Relaxed structures from a DFT study of interstitial O near the interface of amorphous HfO2 on monolayer WSe2

They can include metastable forms and reference structures, such as a clean host or a free molecule. Learned potentials proposed many of the starting structures, and made any amorphous part.

A periodic cell (H8Hf50O105Se32W16, charge -2), relaxed in HSE06+D3(BJ):
211
Lattice="13.1978 0 0 0 11.4296 0 0 0 20.1295" pbc="T T T"
Se 8.549 0.632 1.547
Se 6.869 3.476 1.521
Se 5.179 6.341 1.539
Se 8.537 6.37 1.531
Se 1.895 0.622 1.597
Se 11.836 0.637 1.59
Se 5.206 0.652 1.579
Se 0.269 3.477 1.572
Se 3.536 3.451 1.581
Se 10.208 3.476 1.551
Se 11.833 6.346 1.555
Se 1.899 6.352 1.571
Se 0.269 9.209 1.58
Se 3.528 9.236 1.582
Se 6.896 9.227 1.56
Se 10.197 9.221 1.57
W 1.904 2.522 3.247
W 8.533 2.543 3.183
W 11.822 2.536 3.239
W 5.224 2.556 3.213
W 0.258 5.389 3.218
W 3.536 5.374 3.195
W 6.875 5.392 3.152
W 10.179 5.391 3.188
W 11.824 8.243 3.223
W 1.915 8.252 3.233
W 5.208 8.272 3.169
W 8.534 8.264 3.199
W 3.561 11.116 3.239
W 6.886 11.13 3.2
W 10.179 11.118 3.229
W 0.266 11.101 3.258
Se 6.898 3.513 4.825
Se 5.209 6.341 4.764
Se 8.511 6.339 4.82
Se 6.865 9.21 4.837
Se 1.92 0.622 4.91
Se 11.812 0.636 4.904
Se 5.239 0.653 4.865
Se 8.521 0.655 4.864
Se 0.26 3.501 4.891
Se 3.565 3.487 4.876
Se 10.154 3.503 4.86
Se 1.904 6.335 4.862
Se 11.805 6.336 4.874
Se 0.266 9.186 4.899
Se 3.585 9.196 4.875
Se 10.17 9.203 4.875
H 5.584 6.986 6.897
O 5.489 3.42 7.342
H 2.628 5.656 7.389
H 8.503 7.053 7.375
H 0.311 0.364 7.582
O 3.396 6.183 7.633
O 6.008 6.608 7.671
O 0.063 10.865 7.712
O 0.902 2.085 7.753
O 10.902 2.584 7.842
O 8.445 7.761 8.022
O 2.726 9.438 8.197
O 4.011 1.001 8.315
Hf 5.868 1.856 8.52
O 13.081 5.046 8.464
O 0.973 7.7 8.539
Hf 12.654 3.168 8.621
Hf 5.003 4.92 8.575
O 7.896 1.535 8.682
O 6.068 10.956 8.718
O 3.163 3.849 9.002
O 11.89 8.62 8.951
Hf 2.37 1.963 9.067
O 10.674 6.33 9.135
Hf 2.895 7.558 9.136
Hf 0.59 9.668 9.131
Hf 4.056 10.522 9.233
Hf 6.703 7.772 9.338
O 4.831 8.537 9.309
Hf 9.918 2.08 9.415
Hf 10.001 8.185 9.426
Hf 12.733 6.659 9.601
O 2.109 0.039 9.818
O 5.793 3.489 9.789
O 8.771 3.794 9.775
O 9.781 11.353 9.757
O 6.429 5.948 9.948
O 8.156 9.234 9.916
Hf 7.661 11.297 9.972
O 11.836 1.381 10.144
O 0.887 2.995 10.196
O 3.985 5.965 10.207
O 11.338 3.662 10.356
O 6.024 1.274 10.602
O 1.623 6.281 10.586
O 2.205 9.07 10.611
Hf 9.944 5.165 10.792
O 13.05 10.619 10.925
Hf 2.528 4.391 10.956
O 8.989 7.046 10.973
O 3.268 2.257 11.086
Hf 7.289 3.098 11.068
O 13.119 8.054 11.213
O 8.494 1.401 11.344
O 10.533 9.08 11.274
O 4.306 10.705 11.299
Hf 11.156 11.198 11.277
O 11.677 6.047 11.457
O 6.388 7.976 11.522
Hf 12.736 2.696 11.773
Hf 5.324 6.121 11.777
O 7.141 10.485 11.797
Hf 1.739 11.003 11.822
Hf 1.732 7.765 12.131
Hf 8.502 8.798 12.118
Hf 4.6 1.349 12.264
O 9.111 4.058 12.301
O 6.647 4.677 12.27
O 1.018 4.26 12.362
O 3.945 4.667 12.364
O 3.827 7.827 12.432
O 0.808 1.263 12.644
O 11.289 1.345 12.594
Hf 5.301 9.404 12.582
Hf 11.73 7.668 12.691
O 6.489 2.254 12.886
O 9.429 10.657 12.997
O 3.063 0.274 13.203
Hf 7.723 0.557 13.225
O 1.441 9.516 13.173
O 11.919 3.734 13.334
O 0.482 7.117 13.605
O 9.793 8.076 13.596
O 5.652 11.338 13.578
O 7.192 8.894 13.74
O 12.018 9.457 13.786
O 3.768 2.509 13.949
Hf 7.866 4.071 13.894
O 5.277 6.323 13.97
Hf 0.142 5.059 14.096
O 8.041 6.116 14.126
O 8.698 2.134 14.153
Hf 10.663 2.409 14.217
O 11.493 6.195 14.176
Hf 1.976 1.555 14.398
Hf 4.266 4.387 14.404
O 2.69 5.654 14.519
O 4.834 9.036 14.595
O 0.787 3.136 14.824
Hf 10.335 9.961 14.811
Hf 6.689 7.44 15.003
O 10.737 0.548 15.072
O 6.216 3.999 15.079
Hf 0.425 9.351 15.119
O 9.65 4.257 15.191
Hf 9.79 6.451 15.171
Hf 3.562 7.34 15.184
O 7.69 11.357 15.189
O 1.279 11.271 15.4
Hf 5.644 10.746 15.53
O 2.256 8.711 15.772
O 10.254 8.286 16.034
O 11.543 2.623 16.104
O 0.01 5.149 16.117
O 12.029 10.137 16.249
O 5.237 7.084 16.344
O 7.98 6.911 16.439
O 2.335 2.083 16.47
O 4.205 4.032 16.553
O 0.019 7.835 16.624
O 6.068 1.183 16.655
O 6.604 9.393 16.657
O 4.046 11.107 16.792
Hf 0.268 3.223 16.871
O 9.609 10.684 16.942
Hf 11.453 0.577 17.029
Hf 8.246 0.818 16.995
O 8.098 2.905 16.959
Hf 6.165 3.4 17.03
O 2.999 6.587 17.005
Hf 10.112 3.74 17.249
O 10.174 5.851 17.154
Hf 1.952 0.145 17.36
O 0.112 1.177 17.57
Hf 12.443 6.19 17.792
Hf 1.757 7.994 17.788
O 9.976 1.667 17.887
Hf 10.632 9.018 17.869
O 6.473 5.136 18.023
Hf 3.204 3.113 18.084
O 11.928 4.159 18.118
Hf 4.741 6.428 18.152
Hf 8.156 6.42 18.291
O 1.429 9.935 18.259
Hf 5.06 0.521 18.408
O 1.411 3.73 18.39
O 7.305 0.037 18.572
Hf 6.965 9.406 18.579
O 5.213 2.59 18.655
O 8.812 8.419 18.666
O 3.112 1.118 18.782
O 0.839 6.609 18.841
O 11.428 7.564 18.825
O 11.54 10.681 18.787
O 6.434 7.459 18.905
O 3.661 8.028 18.924
O 9.002 4.586 18.95
O 3.604 4.982 19.137
H 12.454 10.535 19.059
H 2.687 5.303 19.212
H 4.133 8.864 19.157
O 5.201 10.121 19.209
H 8.421 3.991 19.432

A periodic cell (H8Hf50O105Se32W16, charge +1, net moment 1 μB), relaxed in HSE06+D3(BJ):
211
Lattice="13.1978 0 0 0 11.4296 0 0 0 20.1295" pbc="T T T"
Se 6.959 3.521 1.548
Se 8.627 6.41 1.549
Se 2.007 0.661 1.63
Se 5.3 0.689 1.629
Se 8.641 0.668 1.554
Se 11.942 0.668 1.603
Se 0.374 3.522 1.592
Se 3.64 3.496 1.621
Se 10.31 3.521 1.56
Se 2.012 6.397 1.606
Se 5.271 6.384 1.586
Se 11.942 6.384 1.571
Se 0.374 9.248 1.609
Se 3.631 9.279 1.624
Se 6.989 9.266 1.585
Se 10.295 9.256 1.586
W 8.637 2.579 3.194
W 11.924 2.571 3.25
W 0.367 5.436 3.245
W 3.638 5.411 3.247
W 6.976 5.433 3.186
W 10.275 5.44 3.201
W 5.312 8.321 3.213
W 8.636 8.303 3.221
W 11.923 8.274 3.244
W 6.998 11.166 3.231
W 10.27 11.162 3.24
W 1.996 2.564 3.278
W 5.326 2.609 3.254
W 2.011 8.295 3.274
W 0.377 11.146 3.287
W 3.656 11.148 3.291
Se 7.017 3.554 4.85
Se 5.321 6.391 4.822
Se 8.618 6.381 4.843
Se 5.356 0.699 4.906
Se 8.632 0.701 4.885
Se 11.907 0.676 4.918
Se 0.348 3.542 4.914
Se 3.653 3.524 4.914
Se 10.255 3.547 4.866
Se 1.999 6.379 4.904
Se 11.901 6.372 4.897
Se 0.355 9.227 4.928
Se 3.683 9.231 4.926
Se 10.272 9.247 4.892
Se 6.977 9.251 4.873
Se 2.013 0.668 4.952
H 5.762 6.725 7.064
O 5.446 3.445 7.231
H 2.751 5.645 7.321
H 8.495 7.031 7.345
H 0.397 0.374 7.524
O 0.181 10.864 7.643
O 0.946 2.078 7.723
O 10.94 2.572 7.71
O 3.514 6.112 7.677
O 6.108 6.346 7.878
O 8.397 7.741 7.986
Hf 5.928 1.747 8.09
O 2.797 9.393 8.224
O 4.001 0.973 8.27
O 7.941 1.365 8.392
O 13.064 5.065 8.409
Hf 12.676 3.178 8.514
O 1.042 7.686 8.528
Hf 4.992 4.725 8.705
O 11.951 8.652 8.893
O 6.015 11.158 8.918
O 10.67 6.432 9.002
Hf 2.369 1.897 9.087
O 3.159 3.808 9.063
Hf 2.985 7.515 9.134
Hf 0.665 9.665 9.068
Hf 9.877 2.058 9.226
Hf 10.015 8.297 9.303
O 4.979 8.518 9.337
Hf 4.064 10.5 9.295
Hf 12.734 6.698 9.531
Hf 6.826 7.506 9.481
O 8.741 3.763 9.566
O 9.845 11.243 9.621
O 5.809 2.935 9.68
O 8.108 9.221 9.834
Hf 7.789 11.241 9.855
O 2.117 11.415 9.854
O 11.746 1.397 10.083
O 0.816 2.987 10.156
O 11.265 3.707 10.213
O 6.49 5.519 10.167
O 4.067 5.994 10.211
Hf 9.863 5.238 10.55
O 1.654 6.24 10.531
O 8.798 7.068 10.706
O 2.212 9.042 10.665
O 13.004 10.576 10.863
O 8.367 1.459 11.032
Hf 7.298 3.309 11.016
Hf 2.395 4.346 10.972
O 3.214 2.235 11.084
O 13.129 7.975 11.21
O 10.492 9.028 11.201
Hf 11.14 11.199 11.218
O 4.351 10.758 11.328
O 11.522 6.058 11.372
Hf 12.509 2.832 11.643
O 6.405 7.854 11.574
O 7.094 10.504 11.687
Hf 5.233 6.069 11.893
Hf 1.602 10.828 11.881
O 8.836 4.345 12.082
Hf 1.74 7.644 12.136
Hf 8.476 8.788 12.067
O 0.82 1.426 12.349
O 6.275 1.882 12.277
O 0.848 4.271 12.317
Hf 4.348 1.284 12.384
O 3.748 4.71 12.399
O 3.853 7.779 12.418
O 11.191 1.395 12.509
O 6.326 4.427 12.511
Hf 5.295 9.366 12.593
Hf 11.722 7.614 12.668
O 9.387 10.669 12.887
Hf 7.629 0.515 13.136
O 1.437 9.334 13.241
O 2.896 0.171 13.264
O 0.338 0.466 13.319
O 11.772 3.732 13.321
O 9.761 8.06 13.515
O 0.458 6.964 13.556
O 5.574 11.287 13.615
O 7.175 8.946 13.703
O 8.591 2.238 13.77
O 12 9.386 13.781
Hf 7.853 4.208 13.917
O 3.67 2.435 13.979
Hf 0.039 4.99 14.12
O 7.993 6.202 14.111
O 5.252 6.289 14.07
Hf 10.565 2.373 14.198
O 11.446 6.174 14.168
Hf 4.28 4.312 14.409
Hf 1.848 1.438 14.523
O 2.716 5.566 14.623
O 4.836 8.976 14.618
O 0.672 3.037 14.822
Hf 10.315 9.943 14.761
O 7.654 0.017 15.127
O 10.541 0.55 15.079
O 6.245 3.83 15.062
O 9.6 4.231 15.141
Hf 6.641 7.533 15.061
Hf 9.758 6.462 15.169
Hf 0.402 9.296 15.17
Hf 3.542 7.253 15.285
Hf 5.605 10.747 15.561
O 1.307 11.129 15.568
O 2.198 8.596 15.846
O 10.216 8.282 15.982
O 11.479 2.586 16.097
O 13.164 5.113 16.14
O 11.967 10.153 16.182
O 7.953 6.9 16.439
O 5.231 7.109 16.433
O 2.284 2.019 16.498
O 4.227 3.946 16.529
O 6.647 9.392 16.622
O 6.053 1.127 16.701
O 13.125 7.849 16.717
O 8.111 2.842 16.905
Hf 0.223 3.187 16.906
O 4.025 11.067 16.855
Hf 11.401 0.551 17.037
Hf 8.235 0.758 17.008
O 9.576 10.628 16.966
Hf 6.178 3.359 17.059
O 10.144 5.804 17.12
O 3 6.527 17.11
Hf 10.085 3.696 17.257
Hf 1.92 0.1 17.486
O 0.06 1.146 17.598
Hf 12.413 6.141 17.842
Hf 10.66 8.964 17.836
O 9.948 1.625 17.928
Hf 1.741 7.952 17.866
O 6.479 5.113 18.021
Hf 3.204 3.085 18.08
O 11.895 4.103 18.144
Hf 4.758 6.416 18.231
Hf 8.17 6.4 18.291
O 1.411 3.718 18.378
O 1.415 9.883 18.379
Hf 5.059 0.488 18.456
O 7.302 0.006 18.607
O 8.826 8.398 18.644
Hf 6.991 9.384 18.573
O 5.217 2.565 18.674
O 3.115 1.117 18.839
O 11.331 7.471 18.849
O 11.552 10.619 18.761
O 0.798 6.574 18.9
O 6.464 7.439 18.948
O 8.993 4.552 18.954
O 3.646 8.001 19.004
H 12.47 10.489 19.033
O 3.629 4.923 19.169
H 2.712 5.245 19.232
H 4.127 8.842 19.206
O 5.222 10.076 19.234
H 8.419 3.969 19.459

A periodic cell (H8Hf50O105Se32W16, charge -1, net moment 1 μB), relaxed in HSE06+D3(BJ):
211
Lattice="13.1978 0 0 0 11.4296 0 0 0 20.1295" pbc="T T T"
Se 6.871 3.46 1.532
Se 8.533 6.355 1.545
Se 1.902 0.607 1.602
Se 5.208 0.634 1.6
Se 8.544 0.614 1.555
Se 11.836 0.616 1.598
Se 3.544 3.432 1.588
Se 0.268 3.461 1.576
Se 10.207 3.462 1.563
Se 1.907 6.339 1.574
Se 5.183 6.325 1.555
Se 11.833 6.328 1.561
Se 0.268 9.193 1.588
Se 3.535 9.215 1.589
Se 6.898 9.21 1.573
Se 10.195 9.204 1.583
W 5.231 2.548 3.231
W 8.534 2.522 3.196
W 11.825 2.513 3.247
W 3.535 5.347 3.207
W 0.272 5.379 3.223
W 6.876 5.37 3.17
W 10.174 5.383 3.2
W 1.908 8.237 3.244
W 8.536 8.245 3.217
W 11.827 8.219 3.233
W 5.215 8.261 3.185
W 6.889 11.109 3.218
W 10.172 11.107 3.24
W 1.899 2.51 3.254
W 0.278 11.089 3.268
W 3.561 11.088 3.252
Se 6.902 3.495 4.848
Se 5.207 6.319 4.778
Se 8.51 6.321 4.84
Se 1.923 0.611 4.924
Se 5.238 0.634 4.878
Se 8.521 0.639 4.884
Se 11.815 0.618 4.916
Se 0.26 3.487 4.899
Se 3.566 3.467 4.893
Se 10.158 3.487 4.87
Se 1.907 6.321 4.876
Se 11.811 6.316 4.885
Se 0.265 9.172 4.912
Se 3.583 9.174 4.892
Se 6.868 9.193 4.86
Se 10.175 9.188 4.887
H 5.503 7.045 6.945
O 5.487 3.43 7.324
H 8.505 7.022 7.402
H 2.612 5.625 7.462
H 0.316 0.372 7.585
O 3.381 6.183 7.625
O 0.899 2.097 7.742
O 5.987 6.631 7.66
O 0.074 10.867 7.681
O 10.906 2.587 7.83
O 8.441 7.758 8.015
O 2.733 9.443 8.181
O 4.006 1.012 8.298
O 13.079 5.057 8.447
Hf 5.866 1.862 8.514
O 0.971 7.712 8.531
Hf 12.651 3.179 8.623
Hf 5 4.929 8.572
O 7.895 1.537 8.66
O 6.063 10.97 8.702
O 11.89 8.633 8.941
O 3.159 3.86 8.991
Hf 2.368 1.972 9.062
O 10.673 6.343 9.12
Hf 2.893 7.569 9.136
Hf 0.586 9.678 9.123
Hf 4.055 10.532 9.224
Hf 6.703 7.778 9.34
O 4.832 8.546 9.303
Hf 9.915 2.084 9.405
Hf 9.999 8.198 9.421
Hf 12.73 6.669 9.594
O 9.781 11.357 9.748
O 2.106 0.045 9.806
O 5.791 3.496 9.776
O 8.769 3.799 9.757
O 6.428 5.949 9.939
O 8.153 9.245 9.902
Hf 7.661 11.306 9.961
O 11.83 1.391 10.145
O 0.885 3.003 10.192
O 3.983 5.971 10.199
O 11.337 3.674 10.347
O 6.024 1.283 10.59
O 1.621 6.29 10.578
O 2.202 9.077 10.6
Hf 9.939 5.175 10.776
O 13.048 10.628 10.915
Hf 2.522 4.399 10.952
O 8.98 7.057 10.957
O 3.268 2.264 11.075
Hf 7.29 3.11 11.059
O 13.116 8.06 11.209
O 8.495 1.411 11.328
O 10.531 9.085 11.268
O 4.303 10.715 11.29
Hf 11.153 11.204 11.275
O 11.668 6.058 11.446
O 6.386 7.981 11.515
Hf 12.731 2.703 11.773
Hf 5.317 6.128 11.772
O 7.142 10.492 11.787
Hf 1.739 11.013 11.814
Hf 1.728 7.774 12.126
Hf 8.5 8.805 12.111
Hf 4.6 1.357 12.257
O 9.097 4.072 12.281
O 6.634 4.681 12.267
O 1.013 4.272 12.36
O 3.934 4.678 12.361
O 3.824 7.834 12.42
O 0.81 1.274 12.639
O 11.294 1.347 12.6
Hf 5.296 9.411 12.572
Hf 11.727 7.673 12.686
O 6.491 2.259 12.875
O 9.431 10.664 12.988
O 3.064 0.281 13.197
Hf 7.726 0.564 13.215
O 1.44 9.527 13.166
O 11.919 3.739 13.337
O 0.483 7.131 13.609
O 9.788 8.08 13.591
O 5.654 11.346 13.569
O 7.187 8.902 13.732
O 12.013 9.466 13.78
O 3.768 2.515 13.943
Hf 7.864 4.075 13.883
O 5.271 6.329 13.965
O 8.7 2.143 14.138
Hf 0.144 5.066 14.1
O 8.04 6.118 14.12
Hf 10.666 2.412 14.221
O 11.495 6.2 14.171
Hf 1.977 1.56 14.393
Hf 4.265 4.394 14.399
O 2.688 5.66 14.526
O 4.827 9.043 14.586
O 0.791 3.144 14.829
Hf 10.331 9.965 14.807
Hf 6.687 7.443 14.989
O 10.711 0.554 15.089
O 6.216 4 15.074
Hf 0.424 9.355 15.109
O 9.653 4.259 15.189
Hf 9.79 6.452 15.163
Hf 3.559 7.346 15.186
O 7.7 11.356 15.181
O 1.281 11.273 15.398
Hf 5.647 10.751 15.515
O 2.246 8.712 15.78
O 10.263 8.285 16.026
O 11.548 2.625 16.11
O 0.007 5.156 16.125
O 12.029 10.144 16.24
O 5.237 7.092 16.34
O 7.98 6.926 16.428
O 2.341 2.083 16.47
O 6.075 1.184 16.645
O 4.21 4.041 16.556
O 0.006 7.848 16.649
O 6.605 9.396 16.644
O 4.052 11.103 16.789
Hf 0.271 3.228 16.873
Hf 11.457 0.577 17.035
Hf 8.255 0.816 16.987
O 8.106 2.905 16.962
Hf 6.17 3.398 17.021
O 3 6.595 17.013
O 9.612 10.676 16.965
Hf 10.115 3.74 17.25
O 10.162 5.852 17.156
Hf 1.955 0.146 17.357
O 0.118 1.179 17.572
Hf 12.445 6.192 17.805
Hf 1.757 8.002 17.796
O 9.982 1.666 17.897
Hf 10.652 9.011 17.857
O 6.482 5.136 18.017
Hf 3.211 3.11 18.078
O 11.929 4.163 18.129
Hf 4.749 6.427 18.143
Hf 8.168 6.42 18.27
O 1.434 9.942 18.28
Hf 5.067 0.516 18.394
O 1.419 3.731 18.396
O 7.31 0.037 18.566
Hf 6.978 9.403 18.555
O 5.22 2.583 18.653
O 8.821 8.419 18.667
O 3.12 1.115 18.785
O 11.413 7.55 18.847
O 11.578 10.664 18.787
O 0.84 6.619 18.861
O 6.441 7.459 18.907
O 3.668 8.023 18.941
O 9.002 4.584 18.962
H 12.508 10.508 19.001
O 3.615 4.98 19.148
H 2.696 5.299 19.199
H 4.149 8.859 19.158
O 5.221 10.125 19.228
H 8.387 3.983 19.39
